DFT results

Formula; Space group; Case; Theory; Result
tetragonal BaPdP; I4_1md, #109; (110) facet, 12.4 Å film; SCAN+rVV10; density of states N(E) averaged over approximately E_F ± 0.2 eV 0.528 states/eV per atom
RuRh2NiAl4; P4mm; (110) surface, 6.3 Å film; DFT-r2SCAN; density of states N(E) averaged over approximately E_F ± 0.2 eV 0.409 states/eV per atom
hexagonal YAlSi; P-62m, #189; (10-10) facet, 18.1 Å film; DFT-HSE06; density of states N(E) averaged over approximately E_F ± 0.2 eV 0.387 states/eV per atom
tetragonal Mn2Au3Al; P4mm, #99; (110) facet, 7.1 Å film; optB88-vdW; "density of states N(E) averaged over approximately E_F ± 0.2 eV 0.431 states/eV per atom; maximum spin magnetic moment on a single atom 4.206 μ_B"
orthorhombic Zr2Co2Al; Immm, #71; (100) facet, 8.0 Å film; DFT-PBEsol; density of states N(E) averaged over approximately E_F ± 0.2 eV 1.015 states/eV per atom
Pd6Cu5Ge; -; thin (010)-oriented layer, about 13 Å thick (on the ordered crystal's own axes), with Pt for the outermost Cu; DFT-r2SCAN; density of states N(E) averaged over approximately E_F ± 0.2 eV 0.481 states/eV per atom
La2Pd2Sn; P4/mbm; (100) surface, 7.8 Å film; DFT-r2SCAN; density of states N(E) averaged over approximately E_F ± 0.2 eV 0.578 states/eV per atom
CoCu2Al3; P3m1; (11-20) surface, 4.1 Å film; DFT-PBEsol; "density of states N(E) averaged over approximately E_F ± 0.2 eV 0.669 states/eV per atom; electron spin polarization in an energy window around E_F -31.52 %; maximum spin magnetic moment on a single atom 1.388 μ_B"
Zr5S2; C2/c; (001) surface, 15.9 Å film; DFT-HSE06; density of states N(E) averaged over approximately E_F ± 0.2 eV 0.567 states/eV per atom
AuAg; Pmma; (001) surface, 5.0 Å film; DFT-r2SCAN; density of states N(E) averaged over approximately E_F ± 0.2 eV 0.232 states/eV per atom
tetragonal Sc5Ru4In; P4/mmm, #123; (110) facet, 9.1 Å film; DFT-HSE06; density of states N(E) averaged over approximately E_F ± 0.2 eV 0.487 states/eV per atom
tetragonal Cr3Mn4; I4/mmm, #139; (001) facet, 9.7 Å film; DFT-r2SCAN; density of states N(E) averaged over approximately E_F ± 0.2 eV 1.027 states/eV per atom